Cs<sub>2</sub>AsP<sub>2</sub> (#12) | HSE06 hybrid DFT (remark: doubtful: the cell and its end members may not have kept one structure) | enthalpy of mixing ΔH<sub>mix</sub> from the Fmmm end members Cs<sub>2</sub>As<sub>3</sub> and Cs<sub>2</sub>P<sub>3</sub>: 19.69 meV atom⁻¹
Cs<sub>4</sub>AsP<sub>5</sub> (#8) | vdW-DF3-opt1 (remark: doubtful: the cell and its end members may not have kept one structure) | enthalpy of mixing ΔH<sub>mix</sub> from the Fmmm end members Cs<sub>2</sub>As<sub>3</sub> and Cs<sub>2</sub>P<sub>3</sub>: 10.44 meV atom⁻¹